First-principles data

| compound | space group | system | method | remark | result | measured |
|---|---|---|---|---|---|---|
| GaAlNP | P3m1 | (11-20) surface, 7.1 Å film | DFT-PBE | - | surface energy σ 0.4 J m⁻² | - |
| Zn3Mg4O7 | No. 8 | neutral V_O (site 1 of 7), 28-atom cell | DFT-PBEsol | - | calculated maximum gap around the Fermi energy 1.784 eV; calculated energy of the lowest unoccupied state relative to the highest occupied state 1.784 eV | - |
| CaSiTe3 | R3m | sheet, 1 layer | rev-vdW-DF2 | - | enthalpy of formation -0.4 eV atom⁻¹ | - |
| CuAu-type PtNi | - | (1 1 0) surface, 5.7 Å film | WC | doubtful: it includes the strain energy of another functional's geometry | surface energy σ 2.6 J m⁻² | - |
| In2Al2BP5 | No. 8 | - | DFT-PBE | - | me* 0.47 m0 | - |
| Al2CS | No. 156 | - | r2SCAN+D3(BJ) | doubtful | mh* (harmonic average over directions) 0.548 m0 | - |
| TiO2 | No. 62 | (0 0 1) surface, 9.1 Å film | WC | - | E_vac − E_CBM 3.9 eV | TiO2 (rutile, P42/mnm): electron affinity 4 eV (single crystal, derived from Au barrier height, assuming effective mass 9 m0, Au Schottky barrier) |
| WC-type MoN | - | (11-20) surface, 8.6 Å film | DFT-PBE | - | surface energy σ 1.8 J m⁻² | - |